Computed values

## AgGaAl4S8 (space group P-42m)
r2SCAN meta-GGA results
remark: signs depend on the cell's orientation
piezoelectric charge coefficient d14: -6.2 pC/N
piezoelectric charge coefficient d36: -3.4 pC/N

## ZrSiTe$_4$ (space group #36)
r2SCAN+rVV10 and r2SCAN results
remark: signs depend on the cell's orientation
piezoelectric charge coefficient d15: 4.1 pC/N
piezoelectric charge coefficient d24: 12.6 pC/N
piezoelectric charge coefficient d31: -2.6 pC/N
piezoelectric charge coefficient d32: 8.2 pC/N
piezoelectric charge coefficient d33: 2.6 pC/N

## Ru$_3$Sr$_6$O$_{14}$ (space group #143)
PBEsol+U results
remark: signs depend on the cell's orientation
piezoelectric charge coefficient d11: 0.0 pC/N
piezoelectric charge coefficient d14: -1.2 pC/N
piezoelectric charge coefficient d15: -0.4 pC/N
piezoelectric charge coefficient d22: -1.7 pC/N
piezoelectric charge coefficient d31: -18.1 pC/N
piezoelectric charge coefficient d33: 48.8 pC/N

## Sr2B2S5 (space group P1)
r2SCAN+rVV10 and r2SCAN results
remark: signs depend on the cell's orientation
piezoelectric charge coefficient d31: 8.8 pC/N
piezoelectric charge coefficient d32: -5.8 pC/N
piezoelectric charge coefficient d33: -6.3 pC/N
piezoelectric charge coefficient d34: -2.5 pC/N
piezoelectric charge coefficient d35: -4.8 pC/N
piezoelectric charge coefficient d36: -7.8 pC/N

## ordered AgInTe$_{0.5}$S$_{1.5}$ (space group #5)
r2SCAN+rVV10 and r2SCAN results
remark: signs depend on the cell's orientation
piezoelectric charge coefficient d34: 14.7 pC/N
piezoelectric charge coefficient d36: 9.1 pC/N

## Y$_5$La$_{11}$O$_{24}$ (space group #5)
r2SCAN meta-GGA results
remark: signs depend on the cell's orientation
piezoelectric charge coefficient d34: 1.2 pC/N
piezoelectric charge coefficient d36: -0.1 pC/N

## ZnCl$_2$ (space group #33)
r2SCAN+rVV10 and r2SCAN results
remark: signs depend on the cell's orientation
piezoelectric charge coefficient d15: -18.8 pC/N
piezoelectric charge coefficient d24: -10.4 pC/N
piezoelectric charge coefficient d31: 1.2 pC/N
piezoelectric charge coefficient d32: -11.8 pC/N
piezoelectric charge coefficient d33: 9.5 pC/N

## InPS4 (space group I-4)
r2SCAN meta-GGA results
remark: signs depend on the cell's orientation
piezoelectric charge coefficient d14: -1.6 pC/N
piezoelectric charge coefficient d15: -1.3 pC/N
piezoelectric charge coefficient d31: -5.9 pC/N
piezoelectric charge coefficient d36: -16.2 pC/N